First-principles data

Formula; Space group; Functional; Result
Sn₃Ti₅B; P6₃/mcm; r²SCAN; resistivity–mean free path product along the worst axis 39.9 ×10⁻¹⁶ Ω m²
Na3RhH4; Cmcm; r²SCAN shifted to the HSE06 gap; "E_onset (direct absorption, α = 10/μm) 1.66 eV; ideal solar cell efficiency η (thickness L = 0.5 μm, direct absorption) 30.0 %"
Zr₂S₃; P2₁/m; r²SCAN; "average Bader volume per Zr atom 13.4 Å^3; average Bader volume per S atom 26.5 Å^3"
Ag₂ScSb; P4/mmm; r²SCAN; "absorptive part of the interband relative permittivity at 3 eV 14; absorptive part of the interband relative permittivity at 5 eV 7.9"